Computed values

Sr2PdO3 in C2/c, temperature: 300, grain: 20 by Boltzmann equation in r2SCAN -> orientation-averaged phonon thermal conductivity at room temperature from r²SCAN Boltzmann transport calculations 2.08 W/m-K, minimum over directions of the lattice thermal conductivity κl at room temperature from r2SCAN Boltzmann transport 1.83 W/m-K, max-to-min anisotropy ratio of the phonon thermal conductivity at room temperature from r²SCAN BTE calculations 1.26, mean phonon Γ/ω at room temperature (r2SCAN BTE) 5.41 %, off-diagonal share of the lattice thermal conductivity at room temperature from r2SCAN Boltzmann transport 18.57 %, direction-averaged κL (r2SCAN, 300 K, 20 nm grains) 1.63 W/m-K
Al2O3 in Pna21, temperature: 300, grain: 20 by Boltzmann equation in r2SCAN -> orientation-averaged phonon thermal conductivity at room temperature from r²SCAN Boltzmann transport calculations 8.29 W/m-K, minimum over directions of the lattice thermal conductivity κl at room temperature from r2SCAN Boltzmann transport 6.56 W/m-K, max-to-min anisotropy ratio of the phonon thermal conductivity at room temperature from r²SCAN BTE calculations 1.55, mean phonon Γ/ω at room temperature (r2SCAN BTE) 1.32 %, off-diagonal share of the lattice thermal conductivity at room temperature from r2SCAN Boltzmann transport 13.49 %, direction-averaged κL (r2SCAN, 300 K, 20 nm grains) 4.26 W/m-K [measured: Al2O3 (α, R-3c): thermal conductivity 36 W/(m K) (298 K, dense)]
MgZnPtO4 in P4122, temperature: 300 by Boltzmann equation in r2SCAN -> orientation-averaged phonon thermal conductivity at room temperature from r²SCAN Boltzmann transport calculations 30.19 W/m-K, lowest directional κL at room temperature (r2SCAN) 29.0 W/m-K, ratio of the largest to the smallest principal lattice thermal conductivity at room temperature calculated with r2SCAN 1.12, mode-averaged phonon linewidth normalized by frequency at room temperature with the r2SCAN meta-GGA 0.7 %, off-diagonal share of the lattice thermal conductivity at room temperature from r2SCAN Boltzmann transport 1.00 %
BaLaCuS3 in Pnma, temperature: 300 by Boltzmann equation in r2SCAN -> orientation-averaged phonon thermal conductivity at room temperature from r²SCAN Boltzmann transport calculations 1.91 W/m-K, minimum over directions of the lattice thermal conductivity κl at room temperature from r2SCAN Boltzmann transport 1.70 W/m-K, max-to-min anisotropy ratio of the phonon thermal conductivity at room temperature from r²SCAN BTE calculations 1.32, mode-averaged phonon linewidth normalized by frequency at room temperature with the r2SCAN meta-GGA 3.7 %, relative coherence contribution to the lattice thermal conductivity at room temperature (r2SCAN) 11.72 %
stannite Cu2HgGeS4 in I-42m by Boltzmann equation in r2SCAN -> orientation-averaged phonon thermal conductivity at room temperature from r²SCAN Boltzmann transport calculations 1.91 W/m-K, minimum over directions of the lattice thermal conductivity κl at room temperature from r2SCAN Boltzmann transport 1.18 W/m-K, max-to-min anisotropy ratio of the phonon thermal conductivity at room temperature from r²SCAN BTE calculations 1.94, mean phonon Γ/ω at room temperature (r2SCAN BTE) 3.55 %, off-diagonal share of the lattice thermal conductivity at room temperature from r2SCAN Boltzmann transport 6.30 %
rhombohedral Lu6MoO12 in R-3, temperature: 300 by Boltzmann equation in r2SCAN -> orientation-averaged phonon thermal conductivity at room temperature from r²SCAN Boltzmann transport calculations 3.11 W/m-K, minimum over directions of the lattice thermal conductivity κl at room temperature from r2SCAN Boltzmann transport 2.90 W/m-K, max-to-min anisotropy ratio of the phonon thermal conductivity at room temperature from r²SCAN BTE calculations 1.22, mean phonon Γ/ω at room temperature (r2SCAN BTE) 3.04 %, off-diagonal share of the lattice thermal conductivity at room temperature from r2SCAN Boltzmann transport 15.58 %
ZnHfN2 in Pna21, temperature: 300, grain: 20 by Boltzmann equation in r2SCAN -> orientation-averaged phonon thermal conductivity at room temperature from r²SCAN Boltzmann transport calculations 16.15 W/m-K, minimum over directions of the lattice thermal conductivity κl at room temperature from r2SCAN Boltzmann transport 14.81 W/m-K, max-to-min anisotropy ratio of the phonon thermal conductivity at room temperature from r²SCAN BTE calculations 1.17, mean phonon Γ/ω at room temperature (r2SCAN BTE) 0.82 %, off-diagonal share of the lattice thermal conductivity at room temperature from r2SCAN Boltzmann transport 1.21 %, direction-averaged κL (r2SCAN, 300 K, 20 nm grains) 4.73 W/m-K
ZrSnSe4 in P-3m1, temperature: 300 by Boltzmann equation in r2SCAN+rVV10 -> orientation-averaged phonon thermal conductivity at room temperature from r²SCAN Boltzmann transport calculations 7.09 W/m-K, minimum over directions of the lattice thermal conductivity κl at room temperature from r2SCAN Boltzmann transport 1.33 W/m-K, max-to-min anisotropy ratio of the phonon thermal conductivity at room temperature from r²SCAN BTE calculations 7.50, mean phonon Γ/ω at room temperature (r2SCAN BTE) 1.71 %, off-diagonal share of the lattice thermal conductivity at room temperature from r2SCAN Boltzmann transport 1.57 %
BiInS3 in Pnma, temperature: 300 by Boltzmann equation in r2SCAN+rVV10 -> orientation-averaged phonon thermal conductivity at room temperature from r²SCAN Boltzmann transport calculations 1.52 W/m-K, minimum over directions of the lattice thermal conductivity κl at room temperature from r2SCAN Boltzmann transport 0.92 W/m-K, max-to-min anisotropy ratio of the phonon thermal conductivity at room temperature from r²SCAN BTE calculations 2.70, mean phonon Γ/ω at room temperature (r2SCAN BTE) 3.69 %, off-diagonal share of the lattice thermal conductivity at room temperature from r2SCAN Boltzmann transport 15.04 %
MgCdO2 in Pna21, temperature: 300 by Boltzmann equation in r2SCAN -> orientation-averaged phonon thermal conductivity at room temperature from r²SCAN Boltzmann transport calculations 11.25 W/m-K, minimum over directions of the lattice thermal conductivity κl at room temperature from r2SCAN Boltzmann transport 10.23 W/m-K, max-to-min anisotropy ratio of the phonon thermal conductivity at room temperature from r²SCAN BTE calculations 1.17, mode-averaged phonon linewidth normalized by frequency at room temperature with the r2SCAN meta-GGA 1.0 %, relative coherence contribution to the lattice thermal conductivity at room temperature (r2SCAN) 1.56 %
Sc2Se2S in Fddd, temperature: 300 by Boltzmann equation in r2SCAN -> orientation-averaged phonon thermal conductivity at room temperature from r²SCAN Boltzmann transport calculations 4.23 W/m-K, minimum over directions of the lattice thermal conductivity κl at room temperature from r2SCAN Boltzmann transport 4.04 W/m-K, max-to-min anisotropy ratio of the phonon thermal conductivity at room temperature from r²SCAN BTE calculations 1.10, mean phonon Γ/ω at room temperature (r2SCAN BTE) 1.44 %, off-diagonal share of the lattice thermal conductivity at room temperature from r2SCAN Boltzmann transport 6.90 %
Zn2SnS4 in I-4, temperature: 300 by Boltzmann equation in r2SCAN -> orientation-averaged phonon thermal conductivity at room temperature from r²SCAN Boltzmann transport calculations 9.65 W/m-K, lowest directional κL at room temperature (r2SCAN) 9.60 W/m-K, max-to-min anisotropy ratio of the phonon thermal conductivity at room temperature from r²SCAN BTE calculations 1.02, mean phonon Γ/ω at room temperature (r2SCAN BTE) 1.07 %, off-diagonal share of the lattice thermal conductivity at room temperature from r2SCAN Boltzmann transport 0.70 %
Ca5CdO6 in C2/m, temperature: 300 by Boltzmann equation in r2SCAN -> orientation-averaged phonon thermal conductivity at room temperature from r²SCAN Boltzmann transport calculations 8.05 W/m-K, lowest directional κL at room temperature (r2SCAN) 7.06 W/m-K, max-to-min anisotropy ratio of the phonon thermal conductivity at room temperature from r²SCAN BTE calculations 1.32, mean phonon Γ/ω at room temperature (r2SCAN BTE) 1.87 %
alpha-aluminum fluoride in R-3c, temperature: 300, grain: 20 by Boltzmann equation in r2SCAN -> orientation-averaged phonon thermal conductivity at room temperature from r²SCAN Boltzmann transport calculations 20.66 W/m-K, minimum over directions of the lattice thermal conductivity κl at room temperature from r2SCAN Boltzmann transport 18.24 W/m-K, max-to-min anisotropy ratio of the phonon thermal conductivity at room temperature from r²SCAN BTE calculations 1.40, mean phonon Γ/ω at room temperature (r2SCAN BTE) 1.04 %, off-diagonal share of the lattice thermal conductivity at room temperature from r2SCAN Boltzmann transport 2.57 %, direction-averaged κL (r2SCAN, 300 K, 20 nm grains) 11.49 W/m-K [measured: AlF3 (phase not stated): thermal conductivity 0.31 W/(m K) (cross-plane, 0.194-0.544 um film on sapphire)]
HgCd2Te3 in Cmc21, temperature: 300 by Boltzmann equation in r2SCAN -> orientation-averaged phonon thermal conductivity at room temperature from r²SCAN Boltzmann transport calculations 0.98 W/m-K, minimum over directions of the lattice thermal conductivity κl at room temperature from r2SCAN Boltzmann transport 0.89 W/m-K, max-to-min anisotropy ratio of the phonon thermal conductivity at room temperature from r²SCAN BTE calculations 1.25, mean phonon Γ/ω at room temperature (r2SCAN BTE) 5.63 %, off-diagonal share of the lattice thermal conductivity at room temperature from r2SCAN Boltzmann transport 10.65 %
NaAgGa2O4 in P-3m1, temperature: 300 by Boltzmann equation in r2SCAN -> orientation-averaged phonon thermal conductivity at room temperature from r²SCAN Boltzmann transport calculations 12.97 W/m-K, minimum over directions of the lattice thermal conductivity κl at room temperature from r2SCAN Boltzmann transport 7.33 W/m-K, max-to-min anisotropy ratio of the phonon thermal conductivity at room temperature from r²SCAN BTE calculations 2.15, mean phonon Γ/ω at room temperature (r2SCAN BTE) 2.06 %, off-diagonal share of the lattice thermal conductivity at room temperature from r2SCAN Boltzmann transport 2.10 %
Si2Te in Cmcm by Boltzmann equation in r2SCAN+D4 (remark: without scattering by electrons) -> orientation-averaged phonon thermal conductivity at room temperature from r²SCAN Boltzmann transport calculations 15.61 W/m-K, lowest directional κL at room temperature (r2SCAN+vdW) 1.15 W/m-K, max-to-min anisotropy ratio of the phonon thermal conductivity at room temperature from r²SCAN BTE calculations 23.11
AgCuAl2S4 in I-4, temperature: 300 by Boltzmann equation in r2SCAN -> orientation-averaged phonon thermal conductivity at room temperature from r²SCAN Boltzmann transport calculations 2.03 W/m-K, minimum over directions of the lattice thermal conductivity κl at room temperature from r2SCAN Boltzmann transport 1.80 W/m-K, max-to-min anisotropy ratio of the phonon thermal conductivity at room temperature from r²SCAN BTE calculations 1.19, mean phonon Γ/ω at room temperature (r2SCAN BTE) 3.35 %, off-diagonal share of the lattice thermal conductivity at room temperature from r2SCAN Boltzmann transport 7.11 %
lanthanum stannate in Fd-3m, temperature: 300 by Boltzmann equation in r2SCAN -> orientation-averaged phonon thermal conductivity at room temperature from r²SCAN Boltzmann transport calculations 7.36 W/m-K, lowest directional κL at room temperature (r2SCAN) 7.36 W/m-K, max-to-min anisotropy ratio of the phonon thermal conductivity at room temperature from r²SCAN BTE calculations 1.00, mean phonon Γ/ω at room temperature (r2SCAN BTE) 2.09 %, off-diagonal share of the lattice thermal conductivity at room temperature from r2SCAN Boltzmann transport 5.78 %
BaSiP2 in I-42d, temperature: 300 by Boltzmann equation in r2SCAN -> orientation-averaged phonon thermal conductivity at room temperature from r²SCAN Boltzmann transport calculations 2.87 W/m-K, minimum over directions of the lattice thermal conductivity κl at room temperature from r2SCAN Boltzmann transport 2.01 W/m-K, max-to-min anisotropy ratio of the phonon thermal conductivity at room temperature from r²SCAN BTE calculations 1.64, mean phonon Γ/ω at room temperature (r2SCAN BTE) 1.99 %, off-diagonal share of the lattice thermal conductivity at room temperature from r2SCAN Boltzmann transport 4.82 %
Y4In2N in I4/mmm, temperature: 300 by Boltzmann equation in r2SCAN (remark: without scattering by electrons; metallic, and in good metals electrons carry most of the heat; the lattice part leaves out scattering by electrons, so may be too high) -> orientation-averaged phonon thermal conductivity at room temperature from r²SCAN Boltzmann transport calculations 3.47 W/m-K, lowest directional κL at room temperature (r2SCAN) 1.26 W/m-K, ratio of the largest to the smallest principal lattice thermal conductivity at room temperature calculated with r2SCAN 3.64
ZnAlON in Pmn21, temperature: 300 by Boltzmann equation in r2SCAN -> orientation-averaged phonon thermal conductivity at room temperature from r²SCAN Boltzmann transport calculations 35.39 W/m-K, lowest directional κL at room temperature (r2SCAN) 26.7 W/m-K, max-to-min anisotropy ratio of the phonon thermal conductivity at room temperature from r²SCAN BTE calculations 1.62, mean phonon Γ/ω at room temperature (r2SCAN BTE) 0.72 %, off-diagonal share of the lattice thermal conductivity at room temperature from r2SCAN Boltzmann transport 0.38 %
InAlO3 in R-3, temperature: 300, grain: 20 by Boltzmann equation in r2SCAN -> orientation-averaged phonon thermal conductivity at room temperature from r²SCAN Boltzmann transport calculations 13.34 W/m-K, minimum over directions of the lattice thermal conductivity κl at room temperature from r2SCAN Boltzmann transport 12.77 W/m-K, max-to-min anisotropy ratio of the phonon thermal conductivity at room temperature from r²SCAN BTE calculations 1.13, mean phonon Γ/ω at room temperature (r2SCAN BTE) 1.39 %, off-diagonal share of the lattice thermal conductivity at room temperature from r2SCAN Boltzmann transport 2.63 %, direction-averaged κL (r2SCAN, 300 K, 20 nm grains) 4.16 W/m-K
Zn2SiTe4 in I-4, temperature: 300 by Boltzmann equation in r2SCAN+rVV10 -> orientation-averaged phonon thermal conductivity at room temperature from r²SCAN Boltzmann transport calculations 5.41 W/m-K, minimum over directions of the lattice thermal conductivity κl at room temperature from r2SCAN Boltzmann transport 4.07 W/m-K, max-to-min anisotropy ratio of the phonon thermal conductivity at room temperature from r²SCAN BTE calculations 1.49, mode-averaged phonon linewidth normalized by frequency at room temperature in r2SCAN with van der Waals corrections 0.8 %